Ta₂W₂Se₇Te (Pm, No. 6), Ta-site Nb (Nb_{Ta}) (next to 6 Se), x_Nb = 25% by LDA => density of states within about 0.4 eV of the Fermi level 0.490 states/eV per atom
Nb₅GaSb₂ (C2/c, No. 15) by GGA-PBEsol => density of states within about 0.4 eV of the Fermi level 0.584 states/eV per atom